Simulation summary

tetragonal VMn2Si [P4/mmm], (001) biaxial strain, ε = -1.5% | CHGNet 0.3.0 (machine-learned potential) (remark: doubtful: it relaxed to a cell whose proportions differ from the given one's by over 8%) | energy relative to the unstrained cell: 1.260 meV/atom | mean in-plane stress, positive in tension: -1.141 GPa
rhombohedral TaWMoN3 [R3], ε = +1.5% along [0001], all other strain components zero | MACE-MPA-0 (machine-learned potential) | energy relative to the unstrained cell: 5.666 meV/atom | uniaxial stress, positive in tension: 11.49 GPa
tetragonal Rb2Cu2TiS4 [P4_2/mcm], (001) biaxial strain, ε = +1% | DFT-PBEsol | energy relative to the unstrained cell: 0.994 meV/atom | mean in-plane stress, positive in tension: 0.846 GPa
cubic plutonium dodecaboride [Fm-3m], uniaxially strained by +3% along [001] | MACE-MPA-0 (machine-learned potential) | energy relative to the unstrained cell: 5.203 meV/atom | uniaxial stress, positive in tension: 7.254 GPa
monoclinic Na6CrFeSi2C2O14 [Pm], [010]–[100] shear strain: +2.25% | MACE-MPA-0 (machine-learned potential) (remark: not the ground state) | energy relative to the unstrained cell: 0.589 meV/atom | shear stress: 0.693 GPa
Ir7Sn [Fm-3m], +2.4% uniaxial strain along [110], other dimensions held | GFN1-xTB (tight binding) | energy relative to the unstrained cell: 10.88 meV/atom | uniaxial stress, positive in tension: 8.672 GPa
orthorhombic ordered Ba0.5Ca0.5Pb2 [Pnma], (010) biaxial strain, ε = +3% | PET-OMat-S (machine-learned potential) | energy relative to the unstrained cell: 9.792 meV/atom | mean in-plane stress, positive in tension: 1.408 GPa
rhombohedral ordered Bi2S0.5Se0.5Te2 [R3m], uniaxially strained by +1% along [11-20] | r2SCAN+rVV10 | energy relative to the unstrained cell: 0.556 meV/atom | uniaxial stress, positive in tension: 0.568 GPa
InGa2 [I4/mmm], +2% biaxial strain in the (001) plane | PET-OMat-S (machine-learned potential) | energy relative to the unstrained cell: 2.439 meV/atom | mean in-plane stress, positive in tension: 0.885 GPa
tetragonal Ba2SeH2 [I4/mmm], uniaxially strained by +1.6% along [100] | DFT-r2SCAN | energy relative to the unstrained cell: 1.268 meV/atom | uniaxial stress, positive in tension: 1.158 GPa
ilmenite-type ZnGeO3 [R-3], -2.25% biaxial strain in the (11-20) plane, other dimensions held | PET-MAD-S 1.6 (machine-learned potential) | energy relative to the unstrained cell: 14.35 meV/atom | mean in-plane stress, positive in tension: -10.94 GPa
Mg3Nb2O8 [C2/m], -2% uniaxial strain along [100] | MACE-MPA-0+D3(BJ) (machine-learned potential) | energy relative to the unstrained cell: 2.138 meV/atom | uniaxial stress, positive in tension: -2.778 GPa